| Crystal | Symmetry | Case | expt. | Functional | Remark | Result |
|---|---|---|---|---|---|---|
| Rb3LuBr6 | R-3 | - | - | HISS | - | atomic volume 40.8 A^3/atom |
| Cd6HfO8 | Fm-3m | - | - | OFR2 | - | computed E_gap 0.21 eV |
| Cs2KNaOI2 | Immm | - | - | r2SCAN+D3(BJ) | - | static relative permittivity 8.5 |
| BaCa2Ta2O8 | R3m | - | - | HSE06 | doubtful | directional harmonic mean hole mass ⟨1/mh*⟩⁻¹ 2.620 m_0 |
| ZrNbGa2Sb2 | P4mm | - | - | HSE06 | without LO-TO splitting | highest phonon wavenumber at q = 0 (without LO–TO splitting) 218 1/cm |
| Sr3CaSe4 | Pm-3m | - | - | PBEsol | - | atomic volume 28.7 A^3/atom |
| CsPbBr3 | R-3c | +3% biaxial strain in the (0001) plane | unstrained CsPbBr3 (orthorhombic, Pnma): density 4.86 g/cm³ | HSE06 | - | lattice parameter a 8.710 Å; cell length c 19.37 Å; mass density 4.539 g/cm^3; mean NN distance 3.191 Å; min. Pb–1NN distance 3.041 Å; distance from lead to the furthest atom in its first coordination sphere 3.041 Å |
| ReFe2Ni | P4/mmm | at 2.5 GPa | - | AM05 | doubtful: it relaxed to a cell whose proportions differ from the given one's by over 8% | density of states N(E) averaged over approximately EF ± 0.2 eV 1.042 states/eV per atom; average electron speed at the Fermi level 2.540 10⁵ m/s; degree of spin polarisation around EF 13.61 %; maximum spin magnetic moment on a single atom 0.545 μB |